When the surface reaction Al(CH$_3$)F_ads → AlF_ads + CH$_3$_ads at the Al/Ir-terminated (110) surface of IrAl is calculated with harmonic transition-state theory on r²SCAN+rVV10//rev-vdW-DF2 (remark: the same calculation in rev-vdW-DF2 missed its lab check on barriers), the log10 of the forward rate constant in s⁻¹ (200 °C) is 3.9, the log10 of the forward rate constant in s⁻¹ (300 °C) is 5.5, the log10 of the forward rate constant in s⁻¹ (400 °C) is 6.6 and the log10 of the backward rate constant in s⁻¹ (300 °C, per site at unit coverages) is 5.4.